First-principles data

rev-vdW-DF2 gives LuAlSi2 (P-3m1, trigonal) a volume per atom of 19 Å3/atom. LDA gives Y2Sc2BiSe3 (Cmmm, orthorhombic) a density of states within about 0.2 eV of the Fermi energy of 0.512 states/eV per atom.